{"compound": "Cu4ZnCdSi2S4Se4", "space_group": "P1", "method": "r2SCAN meta-GGA", "mean distance from Cd to its 4 nearest neighbours [Å]": 2.580}
{"compound": "BaGa2O4", "space_group": "Ama2", "system": "Zn substituting for Ga, 1 in 12", "method": "GGA-PBEsol", "net spin moment of the cell [μB]": 1, "largest spin moment on one atom [μB]": 0.252}
{"compound": "ZnRu2V", "space_group": "Immm", "method": "PET-OMAD-S (machine-learned potential)", "shear modulus (Hill average) [GPa]": 93.38, "Young's modulus (Hill average) [GPa]": 247.4, "elastic constant C11 [GPa]": 329.9, "elastic constant C12 [GPa]": 187.6, "elastic constant C44 [GPa]": 111.6, "Poisson's ratio (Hill average)": 0.325}
{"compound": "Ga4SrBaTe8", "space_group": "C222", "method": "GGA-PBEsol", "shear modulus (Hill average) [GPa]": 15.14, "Young's modulus (Hill average) [GPa]": 37.86, "highest zone-centre vibration of the computed cell [cm⁻¹]": 236.4, "energy of mixing from SrGa2Te4 and BaGa2Te4 in the Cccm structure [meV/atom]": 1.203, "Poisson's ratio (Hill average)": 0.250, "longitudinal speed of sound in a polycrystal [km/s]": 2.876}
{"compound": "Pt2Co(10-10) surface", "space_group": "P-62m", "system": "6.3 Å film", "method": "HSE06 hybrid DFT", "remark": "doubtful", "work function [eV]": 5.16}
{"compound": "AuBa2O4(001) surface", "space_group": "I4/mmm", "system": "6.4 Å film", "method": "GGA-PBEsol", "density of states within about 0.2 eV of the Fermi level [states/eV per atom]": 0.280}
{"compound": "PtCo2", "space_group": "P-3m1", "system": "substitutional Cu on the Pt site, 25% Cu", "method": "GGA-PBEsol", "lattice constant a [Å]": 2.578, "lattice constant c [Å]": 6.207, "mean distance from the doped site to its 12 nearest neighbours [Å]": 2.598, "change in volume per atom [%]": -2.892}
{"compound": "BaSrTi2O6", "space_group": "R3m", "method": "SevenNet-l3i5 (machine-learned potential)", "volume [Å³ per atom]": 13.0}
{"compound": "Al3AgTi2", "space_group": "R-3m", "method": "r2SCAN meta-GGA", "lattice constant a [Å]": 5.231, "lattice constant c [Å]": 12.34}
{"compound": "Y2HfN3", "space_group": "I4/mmm", "method": "rev-vdW-DF2", "density of states within about 0.2 eV of the Fermi level [states/eV per atom]": 0.183}
{"compound": "cubic calcium metasilicate perovskite", "system": "substitutional K on the Ca site, 1 in 7", "method": "r2SCAN meta-GGA", "lattice constant a [Å]": 3.584, "mean distance from the doped site to its 12 nearest neighbours [Å]": 2.589, "change in volume per atom [%]": 0.730}
{"compound": "NbLaBa2O6", "space_group": "C2/m", "system": "substitutional Zn on the Nb site, 1 in 4", "method": "r2SCAN meta-GGA", "substitution energy [eV]": 11.05}
{"compound": "GeBiSbTe4", "space_group": "P21/m", "lab value": "GeBiSbTe4 (trigonal, R-3m): band gap = 0.2 eV", "method": "HSE06 hybrid DFT", "calculated band gap [eV]": 0.77}
{"compound": "CuAg4(100) surface", "space_group": "P4/nmm", "system": "4.3 Å film", "method": "HSE12", "remark": "doubtful: the cell's symmetry or starting geometry may have kept it from a lower structure", "work function [eV]": 4.10}
{"compound": "Al3Ga3PAs5", "space_group": "Pm", "system": "neutral missing Ga atom (next to 3 As and 1 P), 24-atom cell, from the pure elements", "method": "r2SCAN meta-GGA", "remark": "doubtful", "defect formation energy [eV]": 3.95}
{"compound": "ZrSc2MgO", "space_group": "P4/mmm", "system": "neutral missing Sc atom, 40-atom cell", "method": "HISS", "density of states within about 0.4 eV of the Fermi level [states/eV per atom]": 0.483}